Crystal  Space group  System  Theory  Theoretical band gap [eV]
ordered In0.5Ga0.5Bi  No. 122  +3.6% isotropic strain within the (001) plane  r2SCAN  0.00
HfMoZr4N6  Pm  +1.2% uniaxial strain along [001]  HISS+SOC  0.00
MgBeCd2Te4  No. 156  -  HSE06  2.07
Cs2CdPbO4  No. 10  -  HSE06  2.21
BaPd2Ga  No. 166  -1% isotropic strain within the (0001) plane  PBEsol+DMFT  0.00
La2ZrO2  No. 139  -  HSE06  0.00
In4N3P  No. 8  under biaxial strain of +2.4% in the (001) plane, other dimensions fixed  N12  0.00
Ga8P7Sb  I-42m  +0.8% biaxial strain in the (001) plane  LDA  1.09
Ta2Ni3PdAu2  I212121  -  LDA  0.00
Li4UO5  No. 87  under biaxial strain of +2.25% in the (001) plane, other dimensions fixed  DD-r2SCANH  5.07
Co4PtNi3  No. 12  -2.25% isotropic strain within the (100) plane  LDA  0.00
GdSn3  P4/mmm  -1.5% uniaxial strain along [110]  PBEsol+U+SOC  0.00